Simulation summary

mercury zinc vanadium oxide (Hg₈Zn₇VO₁₆) (space group C2/m)
functional: r2SCANh
mean atomic volume: 13.3 Å3/atom

bismuth aluminum sulfide (BiAlS₃) (space group Ama2)
functional: G0W0 with spin-orbit coupling
computed band gap: 2.45 eV

orthorhombic SrPbO3 (space group Pnma), (100) surface
functional: band alignment in G0W0 (on r2SCAN's bands)
remark: about 1.3 eV less on a face of like energy
IP (G0W0): 7.43 eV
one-shot GW electron affinity at the most stable facet: 5.80 eV

bcc Nb
functional: r2SCAN+rVV10
total magnetic moment per atom: 0.00 μ_B/atom

Hg4 Se4 Te1 Zn1 (space group I4̄m2)
functional: r2SCAN+rVV10
ρ_calc: 7.60 g/cc
energy relative to competing phases: 36 meV/atom
cohesive energy of the solid: 2.11 eV atom⁻¹
density of states at the Fermi energy: 0.01 per eV per atom

Ca6 Ge2 O1 (space group P2₁/c)
functional: DFT-r2SCAN
rigidity modulus: 30 GPa
elastic modulus: 71 GPa

Se1 Te1 Zn2 (space group P4̄m2), (112) facet
functional: r2SCAN+rVV10
surface energy per unit area: 0.46 J m⁻²

MnCo₅Al₄ intermetallic (space group P4/mmm), (110) facet
functional: DFT-r2SCAN
E_ads(F) from r2SCAN: -1.15 eV